At the PBEsol on HSE06 geometries level, an interstitial nitrogen atom paired with a substitutional germanium atom in diamond cubic Si (charge 0, spin 1/2, about Cs symmetry, nucleus: Si with 4 Si at 2.37 to 2.46 Å, 3.31 Å from the atom with the most spin) shows a net unpaired spin inside the atomic Voronoi polyhedron of 0.047 electrons.